Computed values

r2SCAN+rVV10 predicts that an m-ZrO2 (110) slab in vacuum (P21/c, 8 cation layers) (both surfaces substituted, each with 1 × (3 O → 2 N) per 39 Å²) (remark: not checked against measurements) has a mean bond length of N bound to 4 cations (inside the film) of 2.15 Å and a mean Bader charge of N bound to 4 cations (inside the film) of -1.68 e.
r2SCAN+rVV10 gives a free-standing (111) slab of polar orthorhombic (Pca21) HfO2 with 5 cation layers (c-axis polarization, NH-for-O substitution on both sides of the slab (4 per side, cell area 45 Å²)) (remark: not checked against measurements) a mean bond length of N bound to 4 cations (inside the film) of 2.11 Å and a mean Bader charge of N bound to 4 cations (inside the film) of -1.67 e.